[r2SCAN+rVV10 shifted to the HSE06 gap] C32H26Mn2N4O10 [P-1]: refractive index at 589 nm (at 28° from a) = 1.56, refractive index at 589 nm (at 48° from c) = 1.90, refractive index at 589 nm (at 51° from b) = 2.05
[r2SCAN+rVV10 shifted to the HSE06 gap] Tl2O2BrCl [Pmm2]: refractive index at 589 nm (along a) = 2.51, refractive index at 589 nm (along b) = 2.43, refractive index at 589 nm (along c) = 2.48
[r2SCAN shifted to the HSE06 gap] orthorhombic BaErCuS3 [Cmcm]: refractive index at 589 nm (along a) = 2.57, refractive index at 589 nm (along b) = 2.49, refractive index at 589 nm (along c) = 2.56
[r2SCAN+U shifted to the HSE06 gap] triclinic Ti6CCl12 [P1]: refractive index at 589 nm (at 58° from c) = 2.82, refractive index at 589 nm (at 24° from a) = 2.91, refractive index at 589 nm (at 32° from c) = 3.07
[r2SCAN+rVV10 shifted to the HSE06 gap] monoclinic KCeBr4 [C2/m]: refractive index at 589 nm (at 12° from a) = 1.64, refractive index at 589 nm (along b) = 1.68, refractive index at 589 nm (at 26° from c) = 1.70
[r2SCAN shifted to the HSE06 gap] monoclinic Na3PuO4(O2) [P2_1/c]: refractive index at 589 nm (along b) = 2.05, refractive index at 589 nm (nearly perpendicular to the ab plane) = 2.07, refractive index at 589 nm (at 10° from a) = 2.23
[r2SCAN+rVV10 shifted to the HSE06 gap] rhombohedral SnAs2Se4 [R-3m]: refractive index at 589 nm (across c) = 5.12, refractive index at 589 nm (along c) = 6.97
[r2SCAN shifted to the HSE06 gap] orthorhombic Ho(SeO3)Cl [Pnma]: refractive index at 589 nm (along a) = 1.77, refractive index at 589 nm (along b) = 1.81, refractive index at 589 nm (along c) = 1.87
[r2SCAN+rVV10 shifted to the HSE06 gap] orthorhombic C10H10AgF6N4PS [P2_12_12]: refractive index at 589 nm (along a) = 1.73, refractive index at 589 nm (along b) = 1.72, refractive index at 589 nm (along c) = 1.81
[r2SCAN shifted to the HSE06 gap] orthorhombic TlCrO4 [Pnma]: refractive index at 589 nm (along a) = 2.41, refractive index at 589 nm (along b) = 2.34, refractive index at 589 nm (along c) = 2.36
[r2SCAN shifted to the HSE06 gap] monoclinic Na3La2YS6 [C2/m]: refractive index at 589 nm (perpendicular to the ab plane) = 2.22, refractive index at 589 nm (along a) = 2.36, refractive index at 589 nm (along b) = 2.36
[r2SCAN shifted to the HSE06 gap] PdCrPaO6 [P-31c]: refractive index at 589 nm (across c) = 3.18, refractive index at 589 nm (along c) = 2.98
[r2SCAN shifted to the HSE06 gap] Mg6Sn2Ge [P-3m1]: refractive index at 589 nm (across c) = 5.45, refractive index at 589 nm (along c) = 5.21
[r2SCAN shifted to the HSE06 gap] monoclinic Li2ZnF4 [C2/m]: refractive index at 589 nm (at 19° from a) = 1.38, refractive index at 589 nm (at 35° from c) = 1.39, refractive index at 589 nm (along b) = 1.40
[r2SCAN shifted to the HSE06 gap] triclinic RbC2N7O6 [P-1]: refractive index at 589 nm (at 42° from c) = 1.66, refractive index at 589 nm (at 20° from b) = 1.70, refractive index at 589 nm (at 47° from a) = 1.81
[r2SCAN+U shifted to the HSE06 gap] triclinic Ac2NiNpO8 [P-1]: refractive index at 589 nm (at 36° from a) = 2.13, refractive index at 589 nm (at 30° from c) = 2.42, refractive index at 589 nm (at 50° from b) = 2.47
[r2SCAN+U shifted to the HSE06 gap] monoclinic Ba3CoMn2O9 [C2/m]: refractive index at 589 nm (at 5° from a) = 2.36, refractive index at 589 nm (along b) = 2.38, refractive index at 589 nm (nearly perpendicular to the ab plane) = 2.58
[r2SCAN+rVV10 shifted to the HSE06 gap] orthorhombic BaZnCl4 [Pnna]: refractive index at 589 nm (along a) = 1.76, refractive index at 589 nm (along b) = 1.75, refractive index at 589 nm (along c) = 1.74
[r2SCAN shifted to the HSE06 gap] tetragonal BaCu2S2 [I4/mmm]: refractive index at 589 nm (across c) = 2.75, refractive index at 589 nm (along c) = 3.11
[r2SCAN shifted to the HSE06 gap] triclinic FrPt(SO4)2 [P-1]: refractive index at 589 nm (at 51° from b) = 1.86, refractive index at 589 nm (at 30° from a) = 2.66, refractive index at 589 nm (at 15° from c) = 2.39
[r2SCAN+rVV10 shifted to the HSE06 gap] rhombohedral platinum disulfide [R-3m]: refractive index at 589 nm (across c) = 4.37, refractive index at 589 nm (along c) = 3.88
[r2SCAN shifted to the HSE06 gap] monoclinic TlIn(SeO4)2 [C2/m]: refractive index at 589 nm (nearly perpendicular to the bc plane) = 1.80, refractive index at 589 nm (along b) = 1.80, refractive index at 589 nm (at 10° from c) = 1.86
[r2SCAN+U shifted to the HSE06 gap] monoclinic manganese tungstate [C2/c]: refractive index at 589 nm (along b) = 2.12, refractive index at 589 nm (perpendicular to the ab plane) = 2.26, refractive index at 589 nm (along a) = 2.42 [observed: MnWO4 (huebnerite, P2/c): refractive index 2.22 (at 589 nm)]
[r2SCAN shifted to the HSE06 gap] tetragonal calcium fluoroberyllate [I4_1/a]: refractive index at 589 nm (across c) = 1.44, refractive index at 589 nm (along c) = 1.45 [observed: CaBeF4 (I41/amd): refractive index 1.388 (at 589 nm, least principal value), refractive index 1.393 (at 589 nm, greatest principal value)]